{"formula": "an O vacancy near the interface of SiO2 on the polar faces of 4H-SiC (model 3)", "case": "5.3 Å into the amorphous SiO2 from interface 1, the Si face, (0001), of 4H-SiC against SiO2, at a site bonded to 2 Si", "xc": "HSE06", "remark": "one site in one model", "spin-only total magnetic moment of the supercell, charge state +2 [Bohr magnetons]": 0.00, "minimum silicon–silicon separation across the vacancy in the +2 charge state [angstrom]": 5.63}
{"formula": "a regular As-As bond with added 2 H near the interface of Al2O3 on As-terminated In0.5Ga0.5As(001)", "case": "1.2 Å into the In0.5Ga0.5As from interface 2, the lower As-terminated (001) face of In0.5Ga0.5As against Al2O3", "xc": "HSE06", "remark": "one site in one model; the passivant doesn't stay bonded at the defect; its depth differs with its charge", "spin-only total magnetic moment of the supercell, charge state +2 [Bohr magnetons]": 0.00}